Calculated properties

We ran PET-MAD-S 1.6 (machine-learned potential) on the tetragonal Mo₅Nb₂Ta(100) surface in I4/mmm (6.7 Å thick) and found that its surface formation energy is 2.8 J/m2.
When the orthorhombic Al₂AuCa(001) surface in Cmcm (3.5 Å thick) is calculated with PBEsol, the surface formation energy is 1.4 J/m2.
We ran PBEsol on the (001) surface of Cr2Ta2C3 in C2/m (9.7 Å film) and found that its surface formation energy is 2.6 J/m2.
When the tetragonal RbClF(001) surface in I4/mmm (9.2 Å thick) is calculated with vdW-DF-cx, the surface formation energy is 0.3 J/m2.
When the tetragonal Ag₂Au₂La(100) surface in I4/mmm (10.0 Å thick) is calculated with PBEsol, the surface formation energy is 1.1 J/m2.
We ran SG4 on the orthorhombic Ga₂CuAsSe₂(110) surface in Cmc2₁ (11.9 Å thick) (remark: doubtful: it includes the strain energy of another functional's geometry) and found that its surface formation energy is 0.3 J/m2.
When the (11-20) surface of CsAcSSe in R3m (8.9 Å film) is calculated with PBEsol, the surface formation energy is 0.5 J/m2.
When the tetragonal TiZr₂Ge₂(101) surface in P4/mbm (11.6 Å thick) is calculated with LDA (remark: doubtful: it includes the strain energy of another functional's geometry), the surface formation energy is 2.3 J/m2.